First-principles data

Crystal, Space group, System, Method, Remark, Result
3C-SiC, F-43m, "interstitial As, charge +5, no free-carrier scattering, 1e20 defects/cm³", r2SCAN + T-matrix and Boltzmann transport, this method missed its lab check on dopants that give free carriers; the defect's scattering is probably a little low; may not be converged in the phonon mesh, phononic thermal conductivity kph at 200 K 278 W/mK; phononic thermal conductivity kph at 400 K 151 W/mK; phononic thermal conductivity kph at 600 K 109 W/mK
low-density non-crystalline InGaZnO4 (mass density 5.53 g/cm³), -, "O atom (bonded to 3 In and 1 Zn; 2.79 Å from the defect) at an O vacancy (charge 0; the missing O was bonded to 4 In; nearest metals In at 2.0 Å, In at 2.1 Å, In at 2.5 Å, In at 2.5 Å and Ga at 3.5 Å)", LAK on r2SCAN geometries, such values missed their lab check; a learned potential made the glass, ¹⁷O quadrupole coupling constant (C_Q) -1.51 MHz
"AlMe2Cl adsorbed on diamond(111), with one H on each top C atom", -, "not dissociated, surface concentration 1.14E14 cm-2", rev-vdW-DF2//r2SCAN+rVV10, "not checked against measurements; counts from the monomer, though the vapour can be largely dimers", E_ads (negative for stable adsorption) -0.40 eV
hexagonal rhenium, "P63/mmc, no. 194", Ag_Re at the (0001) I2 stacking fault, RPBE on r2SCAN geometries, not checked against measurements, "E_seg at the site nearest the fault plane, negative for binding 0.086 eV; ΔE_seg (most favorable site near the fault, negative = segregation favored) 0.024 eV"